Computed values

Calculations on Au3AgZn4 in R-3m (at 20 GPa) with HSE06 yield a V/N of 14 Å³/atom.
With r2SCAN, we obtain for Ga4BP5 in I-4m2 a lattice parameter a of 3.706 angstrom, a unit cell dimension c of 26.79 angstrom, a mass per unit volume of 4.014 g/cm3 and an average nearest-neighbor distance of 2.268 angstrom.